First-principles data

dititanium carbide [Fd3̄m]
functional: DFT-r2SCAN
atomic volume: 13 Å³ per atom

Au₃Ag₂ [C2/m]
functional: DFT-HSE06
electronic density of states near the Fermi level (within about 0.2 eV): 0.216 states/eV per atom

monoclinic VBiO4 [C2/c]
functional: GW (G₀W₀@PBEsol)
calculated E_g (direct): 3.706 eV

MgCoNi₂C [P4/mmm]
functional: DFT-PBEsol
atomic volume: 11 Å³ per atom

ordered In₀.₅Ga₀.₅At₃ [C2]
functional: r2SCAN+D3(BJ)
calculated band gap E_g: 1.0 eV

ScVO4 [P2/c]
functional: DFT-PBEsol
S-wave velocity of the polycrystalline material: 3.570 km/s
θ_D from the mean sound velocity: 553.3 K

W5MoN6 [P3m1]
functional: DFT-PBEsol
atomic volume: 12 Å³ per atom

Rh₃CuGa₂ [P3̄m1]
functional: PET-OMat-S (machine-learned potential)
elastic constant C44: 69.37 GPa
Poisson's ratio from the Hill-averaged bulk and shear moduli: 0.322
longitudinal wave velocity of the polycrystalline aggregate: 5.230 km/s
S-wave velocity of the polycrystalline material: 2.683 km/s
θ_D from the mean sound velocity: 374.4 K